DFT (r2SCAN) run on MnCoPtNi, (110)-oriented slab, slab thickness of about 8 Å, indexed in the ordered cell, Mn atoms nearest the surface replaced with Fe finished: work function Φ = 5.02 eV
DFT (r2SCAN) run on rock-salt titanium nitride(001) surface, t_film = 6.3 Å finished: work function Φ = 2.66 eV [measured: TiN (Fm-3m): work function = 3.9 eV (device electrode)]
DFT (PBE) run on VTaC2 (P4/mmm), (110) surface, 4.4 Å film finished: work function Φ = 3.55 eV
DFT (LDA) run on rhombohedral Ge2MnTe4 (R3m), two-dimensional (2D) nanosheet, layer count 2 (remark: doubtful) finished: work function Φ = 4.95 eV
DFT (PBEsol) run on orthorhombic Nb2AsP(100) surface (Pmm2), t_film = 11.8 Å finished: work function Φ = 4.64 eV
rev-vdW-DF2 run on Ta2NbC3 (P-3m1), (10-10) surface, 5.4 Å film finished: work function Φ = 4.63 eV
DFT (PBEsol) run on Co2NiSi6 (P-3m1), (10-10) surface, 9.8 Å film finished: work function Φ = 5.02 eV
DFT (r2SCAN) run on Ni3Sn2 (Pnma), (100) surface, 3.5 Å film finished: work function Φ = 4.36 eV
DFT (r2SCAN) run on tetragonal Ta3Mo3N4(110) surface (P4mm), t_film = 6.5 Å finished: work function Φ = 3.57 eV
DFT (PBE) run on tetragonal TiNbRu2(110) surface (P4/mmm), t_film = 6.5 Å finished: work function Φ = 4.15 eV
DFT (PBE) run on tetragonal RuNiAl2(110) surface (P4/mmm), t_film = 6.3 Å finished: work function Φ = 4.77 eV
DFT (PBE) run on orthorhombic Au3Bi(100) surface (Pmmn), t_film = 4.6 Å finished: work function Φ = 4.95 eV
DFT (r2SCAN) run on TiTaAl4 (Amm2), (010) surface, 9.7 Å film finished: work function Φ = 4.33 eV
DFT (PBEsol) run on Ti2AgZn (P4/mmm), (110) surface, 6.0 Å film finished: work function Φ = 4.15 eV
DFT (r2SCAN) run on WCo (P-6m2), (11-20) surface, 5.4 Å film (remark: doubtful) finished: work function Φ = 4.25 eV
DFT (PBEsol) run on cubic CoCu2(311) surface (Fm-3m), t_film = 6.6 Å (remark: doubtful: the cells may differ in a second way, such as a distortion that only some of them made, so their differences needn't come from the stated change) finished: work function Φ = 4.36 eV